Within r2SCAN with spin–orbit coupling + Boltzmann transport with a constant mean free path, CaGaN (space group P4/nmm, tetragonal) (crystal structure from r2SCAN) (remark: the same calculation in r2SCAN missed its lab check; so anisotropic that a polycrystal's value can lie far from the mean) is found to have an ordinary Hall effect (OHE) coefficient in a weak a-axis magnetic field at 295 K (negative for electrons) of -8.67 ×10⁻¹⁰ m³/C, a low-field ordinary R_H (295 K, H ∥ c) of -1.38 ×10⁻¹⁰ m³/C and an ordinary ⟨R_H⟩ (295 K, B → 0, orientation average) of -6.24 ×10⁻¹⁰ m³/C. Within r2SCAN with spin–orbit coupling + Boltzmann transport with a constant mean free path, Nb2Se (space group C2/m, monoclinic) (r2SCAN-optimized geometry with lattice parameters b < c < a) (remark: the same calculation in r2SCAN missed its lab check) is found to have an ordinary ⟨R_H⟩ (295 K, B → 0, orientation average) of -6.60 ×10⁻¹⁰ m³/C.